First-principles data

Formula; Symmetry; Case; Functional; Remark; Result; experiment
HInO2; Pmn21; -; DFT (PBE); -; "shear modulus (Hill average) 59.69 GPa; Young's modulus (Hill average) 152.4 GPa; Poisson's ratio (Hill average) 0.277; longitudinal speed of sound in a polycrystal 5.729 km/s; transverse speed of sound in a polycrystal 3.184 km/s"; -
ordered In0.5Ga0.5P0.5Sb0.5; R3m, rhombohedral; at 3 GPa; optB88-vdW; -; "shear modulus (Hill average) 29.46 GPa; Young's modulus (Hill average) 76.67 GPa; elastic constant C11 110.7 GPa; elastic constant C12 45.08 GPa; elastic constant C13 37.13 GPa; elastic constant C33 119.1 GPa"; -
SrSc2ZrO6; Pmc21; -; rigid-ion Morse (force field); -; "shear modulus (Hill average) 83.17 GPa; Young's modulus (Hill average) 216.4 GPa; Poisson's ratio (Hill average) 0.301; longitudinal speed of sound in a polycrystal 7.685 km/s; transverse speed of sound in a polycrystal 4.100 km/s; elastic Debye temperature 591.7 K"; -
silver metasilicate (Ag2SiO3); Cmcm, orthorhombic; -; DFT (PBEsol); doubtful: the cell is unstable against strain in DFT; "shear modulus (Hill average) 22.85 GPa; Young's modulus (Hill average) 62.04 GPa; Poisson's ratio (Hill average) 0.357; longitudinal speed of sound in a polycrystal 4.258 km/s; transverse speed of sound in a polycrystal 2.005 km/s; elastic Debye temperature 277.4 K"; -
tetragonal magnesium difluoride; -; -; r2SCAN meta-GGA; -; "shear modulus (Hill average) 56.94 GPa; Young's modulus (Hill average) 145.6 GPa; elastic constant C11 150.1 GPa; elastic constant C12 100.7 GPa; elastic constant C13 67.75 GPa"; shear modulus 53.9 GPa, Young's modulus 138 GPa (298 K), C11 138 GPa (single crystal), C12 89.5 GPa (sellaite, single crystal), C13 62 GPa (single crystal)
Ir5Ni; P-6m2, hexagonal; -; PET-OMat-S (machine-learned potential); -; "shear modulus (Hill average) 118.8 GPa; Young's modulus (Hill average) 316.1 GPa; elastic constant C11 530.5 GPa; elastic constant C12 208.1 GPa; elastic constant C13 201.9 GPa; elastic constant C33 511.4 GPa"; -
SrHfFe2Ga10; Pmmm, orthorhombic; -; MACE-MPA-0 (machine-learned potential); -; "shear modulus (Hill average) 48.59 GPa; Young's modulus (Hill average) 119.6 GPa"; -
ordered W0.25Mo0.75S2; Pmm2, orthorhombic; -; MACE-MPA-0+D3(BJ) (machine-learned potential); -; "shear modulus (Hill average) 42.74 GPa; Young's modulus (Hill average) 107.5 GPa; Poisson's ratio (Hill average) 0.257"; -
Zr3Nb2N5; R-3m, rhombohedral; -; SevenNet-0 (machine-learned potential); -; "shear modulus (Hill average) 84.34 GPa; Young's modulus (Hill average) 230.4 GPa; elastic constant C11 390.6 GPa; elastic constant C12 223.2 GPa; elastic constant C13 247.1 GPa; elastic constant C33 363.3 GPa"; -
SnSrHf2O6; P4/mmm, tetragonal; at 3 GPa; DFT (PBE); -; "shear modulus (Hill average) 93.19 GPa; Young's modulus (Hill average) 238.1 GPa; elastic constant C11 355.5 GPa; elastic constant C12 89.86 GPa; elastic constant C13 88.46 GPa"; -
Ba2PbSnO6; P4/mmm, tetragonal; -; SevenNet-0 (machine-learned potential); -; "shear modulus (Hill average) 69.21 GPa; Young's modulus (Hill average) 172.3 GPa; elastic constant C11 219.7 GPa; elastic constant C12 59.65 GPa; elastic constant C13 59.55 GPa; elastic constant C33 215.5 GPa"; -
Cd2MgTe3; I-4m2, tetragonal; -; DFT (PBE); -; "shear modulus (Hill average) 13.33 GPa; Young's modulus (Hill average) 35.53 GPa; elastic constant C11 57.17 GPa; elastic constant C12 19.71 GPa; elastic constant C13 29.68 GPa"; -
LiAg2Al; Fm-3m, cubic; -; PET-MAD-S 1.6 (machine-learned potential); -; "shear modulus (Hill average) 37.10 GPa; Young's modulus (Hill average) 95.99 GPa; elastic constant C11 100.0 GPa; elastic constant C12 66.26 GPa; elastic constant C44 62.40 GPa; Poisson's ratio (Hill average) 0.294"; -
2H-carborundum; P6_3mc, hexagonal; -; PET-OMat-S (machine-learned potential); -; "shear modulus (Hill average) 186.4 GPa; Young's modulus (Hill average) 431.0 GPa; elastic constant C11 490.0 GPa; elastic constant C12 99.67 GPa; elastic constant C13 39.48 GPa; elastic constant C33 542.1 GPa"; "SiC (alpha, P63mc): shear modulus 180 GPa (ceramic, 298 K, sintered, nearly fully dense, B and C sintering aids); SiC (α, P63mc): Young's modulus 410 GPa (ceramic, sintered)"
ilmenite zinc tin trioxide; -; -; rigid-ion Morse (force field); -; "shear modulus (Hill average) 58.51 GPa; Young's modulus (Hill average) 155.2 GPa; elastic constant C11 289.8 GPa; elastic constant C12 114.1 GPa; elastic constant C13 78.78 GPa; elastic constant C33 232.1 GPa"; -
Ti3W3C2N4; P3m1, trigonal; -; MACE-MPA-0 (machine-learned potential); -; "shear modulus (Hill average) 80.71 GPa; Young's modulus (Hill average) 220.7 GPa; elastic constant C11 400.2 GPa; elastic constant C12 260.6 GPa; elastic constant C13 208.8 GPa; elastic constant C33 350.2 GPa"; -
SrReH9; P6_3/mmc, hexagonal; -; PET-OMat-S+D3(BJ) (machine-learned potential); -; "shear modulus (Hill average) 30.34 GPa; Young's modulus (Hill average) 71.71 GPa; elastic constant C11 84.36 GPa; elastic constant C12 2.91 GPa; elastic constant C13 19.70 GPa; elastic constant C33 86.57 GPa"; -
Ga3P2As; Imm2, orthorhombic; -; DFT (PBEsol); -; "shear modulus (Hill average) 49.80 GPa; Young's modulus (Hill average) 123.5 GPa; Poisson's ratio (Hill average) 0.240; Vickers hardness (empirical estimate) 7.520 GPa; longitudinal speed of sound in a polycrystal 5.640 km/s"; -
ordered LiTa0.5Nb0.5O3; P4/m, tetragonal; -; DFT (PBE); -; "shear modulus (Hill average) 99.02 GPa; Young's modulus (Hill average) 242.5 GPa; elastic constant C11 237.4 GPa; elastic constant C12 103.8 GPa; elastic constant C13 50.19 GPa"; -
CsGeFI2; Pm, monoclinic; -; PET-MAD-S 1.6 (machine-learned potential); -; "shear modulus (Hill average) 2.89 GPa; Young's modulus (Hill average) 7.66 GPa"; -
PbLa2ZrO6; P2_1/c, monoclinic; -; SevenNet-0+D3(BJ) (machine-learned potential); -; "shear modulus (Hill average) 34.18 GPa; Young's modulus (Hill average) 90.19 GPa"; -
ordered Hf0.5Ti0.5C; Cm, monoclinic; -; PET-OMAD-S (machine-learned potential); -; "shear modulus (Hill average) 159.8 GPa; Young's modulus (Hill average) 393.9 GPa; Poisson's ratio (Hill average) 0.233; longitudinal speed of sound in a polycrystal 7.010 km/s; transverse speed of sound in a polycrystal 4.137 km/s; elastic Debye temperature 611.1 K"; -
ordered CdSe0.5Te0.5; P-4m2, tetragonal; -; bond-order (force field); -; "shear modulus (Hill average) 18.79 GPa; Young's modulus (Hill average) 49.28 GPa; energy relative to the P3m1 structure -9.21 meV/atom; Poisson's ratio (Hill average) 0.311; longitudinal speed of sound in a polycrystal 3.426 km/s; transverse speed of sound in a polycrystal 1.792 km/s"; -
TaPO; C2/m, monoclinic; -; SevenNet-l3i5 (machine-learned potential); -; "shear modulus (Hill average) 29.24 GPa; Young's modulus (Hill average) 80.58 GPa"; -